CeAl$_2$AmO$_6$ (Imm2) was studied in DFT-HSE06, where its calculated direct gap E$_g$^dir equals 1.98 eV. Within DFT-HSE06, CsAuTe (Pmma) is found to have a calculated direct gap E$_g$^dir of 1.78 eV, a calculated band-gap energy (incl. SOC) of 1.65 eV and a calculated minimum direct band gap with spin-orbit coupling of 1.65 eV. Within DFT-HSE06, Sr$_3$Zn$_2$O$_4$Cl$_2$ (I4/mmm) is found to have a calculated direct gap E$_g$^dir of 2.93 eV and a calculated band-gap energy (incl. SOC) of 1.91 eV. Within DFT-HSE06, RbAgMgSe$_2$ (Cmme) is found to have a calculated direct gap E$_g$^dir of 2.84 eV and a calculated band-gap energy (incl. SOC) of 2.84 eV. Na3Ca2NbS6 (C2/m) was studied in DFT-r2SCAN, where its calculated direct gap E$_g$^dir equals 1.52 eV. Within DFT-HSE06, BaYbAsCl (R3m) is found to have a calculated direct gap E$_g$^dir of 1.14 eV. Within DFT-HSE06, FeGeF$_6$ (P$\bar{1}$) is found to have a calculated direct gap E$_g$^dir of 3.56 eV. Within DFT-HSE06, LiMnPaSe4 (Imma) is found to have a calculated direct gap E$_g$^dir of 1.75 eV and a calculated band-gap energy (incl. SOC) of 1.58 eV. CsKMnCl$_4$ (P2$_1$/m) was studied in r2SCAN+U+rVV10, where its calculated direct gap E$_g$^dir equals 4.60 eV. KIn$_2$PaCl$_8$ (P2/m) was studied in DFT-HSE06, where its calculated direct gap E$_g$^dir equals 1.80 eV, its calculated band-gap energy (incl. SOC) equals 1.62 eV and its calculated minimum direct band gap with spin-orbit coupling equals 1.63 eV. Ag3RuCl2F6 (C2/m) was studied in DFT-HSE06, where its calculated direct gap E$_g$^dir equals 1.10 eV. Within DFT-HSE06, C$_{17}$H$_{10}$ClF$_4$N$_3$ (P$\bar{1}$) is found to have a calculated direct gap E$_g$^dir of 3.88 eV and a calculated band-gap energy (incl. SOC) of 3.86 eV. Within GW (G₀W₀@HSE06), SnGeTe2 (R-3m) is found to have a calculated direct gap E$_g$^dir of 0.45 eV, a quasiparticle residue at the top of the valence band of 0.78 and a renormalisation factor Z at the conduction-band minimum of 0.78. Within DFT-HSE06, KSb4F13 (I-4) is found to have a calculated direct gap E$_g$^dir of 6.34 eV, a calculated band-gap energy (incl. SOC) of 6.07 eV and a calculated minimum direct band gap with spin-orbit coupling of 6.28 eV. Within DFT-HSE06, KGaF$_4$ (Cmcm) is found to have a calculated direct gap E$_g$^dir of 8.19 eV and a calculated band-gap energy (incl. SOC) of 7.96 eV. Within GW (G₀W₀@r2SCAN), BaZr(AsO4)2 (C2/m) is found to have a calculated direct gap E$_g$^dir of 6.96 eV, a quasiparticle residue at the top of the valence band of 0.77, a renormalisation factor Z at the conduction-band minimum of 0.82, a calculated band-gap energy (incl. SOC) of 6.96 eV and a calculated minimum direct band gap with spin-orbit coupling of 6.96 eV.